Computed values

Within TASK, the oxygen vacancy (V_O) close to the interface of gallium-terminated GaAs(001) with HfO₂ (3.5 Å into the amorphous HfO2 from interface 2, the lower cation-terminated (001) face of GaAs against HfO2, at a site bonded to 2 Hf) (remark: one site in one model; one charge is only metastable; includes a wider rearrangement of the stack; the defect moves or rebonds away from this site; a lower structure may be missing; the same calculation in HSE06 missed its lab check) is found to have a transition level above valence band of GaAs (+2/+1) of 2.72 eV. Within r²SCAN, the arsenic vacancy (V_As) close to the interface of gallium-terminated GaAs(001) with Al₂O₃ (site 7.6 Å inside GaAs from interface 1, where the upper (001) face of GaAs, terminated by cations, meets Al₂O₃, with 4 Ga nearest neighbours) (remark: one site in one model; a metastable level in HSE06; the defect moves or rebonds away from this site; not converged with the cell's size; the same calculation in HSE06 missed its lab check) is found to have a transition level above valence band of GaAs (-2/-3) of 0.53 eV.